Simulation summary

Formula; Space group; Method; Bulk modulus under hydrostatic pressure [GPa]
Co₂Al₄O₉; P-3c1; r2SCAN, under hydrostatic pressure; 263
SrBeI₄; Pnma; r2SCAN+rVV10, under hydrostatic pressure; 17